DFT results

DFT-r2SCAN gives Ba2AgIn2O6 [C2/m] a mean In-site bond distance (CN = 3) of 2.057 Å.
DFT-r2SCAN predicts that CIn6N2 [C2/m, #12] has a mean In-site bond distance (CN = 3) of 2.381 Å.